Task: estimate the r²SCAN+U result for Bi3Ni2TaO9 (space group P3c1).
Answer: incompressibility 110 GPa

Q: What does r²SCAN give for Ba2MoO5 (space group P2_12_12_1)?
A: The incompressibility is 70 GPa.

Q: What does r²SCAN give for Tm15H4O15F11 (space group P3m1)?
A: The incompressibility is 127 GPa.

Q: What does r²SCAN+D4 give for platinum dibismuthide (PtBi2) (space group P31m)?
A: The incompressibility is 52 GPa.

Task: estimate the r²SCAN result for Sc2CBr (space group R-3m).
Answer: incompressibility 87 GPa

Q: What does r²SCAN give for Li4Al3NbO8 (space group P63/mmc)?
A: The incompressibility is 158 GPa.

Q: What does r²SCAN give for tungsten phosphide (WP) (space group P4_2mc)?
A: The incompressibility is 258 GPa.

Q: What does r²SCAN+U give for vanadyl molybdate (VMoO5) (space group P4/n)?
A: The incompressibility is 27 GPa.

Q: What does r²SCAN give for Ba2BiCdO6 (space group Fm-3m)?
A: The incompressibility is 112 GPa.

Task: estimate the r²SCAN+U result for NiPtO3 (space group R-3).
Answer: incompressibility 203 GPa

Task: estimate the PBEsol result for Pr2ZnGe4 (space group Pnma).
Answer: incompressibility 79 GPa

Task: estimate the r²SCAN+rVV10 result for Cs2(NO3)Br (space group Pnma).
Answer: incompressibility 18 GPa